First-principles data

formula	symmetry	method	minimum first-shell coordination distance d_min of W [angstrom]	longest W bond length in the first coordination shell [angstrom]
ordered W0.5Mo0.5O3	P21, #4	r2SCAN meta-GGA	1.770	2.173
WMo3Te8	Pm	PBE+D3(BJ)	2.703	2.863